Computed values

DFT-PBEsol run on BeGeSb2 [R3m] finished: DOS near EF (about ±0.2 eV) = 0.114 states/eV per atom